Computed values

crystal & system & functional & remark & energy of the uncleaved crystal above the bulk monoclinic phase (space group P21/c) [meV per cation] \\
\hline
a free-standing (101) film of 8 cation layers cut from polar orthorhombic (Pca21) Hf0.5Zr0.5O2 & polar axis c, Hf and Zr in alternate planes, with 1 × (O²⁻ added on the positive face and O²⁻ taken off on the negative face) per 37 Å² cell & PBEsol on r²SCAN+rVV10 geometries & not checked against measurements & 55.2 \\
substrate-free HfO2 film 8 cation layers thick, cut parallel to the (112) plane of the tetragonal P42/nmc crystal & indexed on a 3.6 × 3.6 × 5.2 Å cell, with 2 H2O taken up on each face per 36 Å² cell & r²SCAN+rVV10 & not checked against measurements & 127.8 \\
unsupported (011) nanosheet comprising 8 cationic layers of orthorhombic Pca21-ZrO2 & polar axis c, in-plane lattice relaxed, with areas as cut, bare, faces named by its polarization as cut & HSE06 on r²SCAN+rVV10 geometries & not checked against measurements & 62.7 \\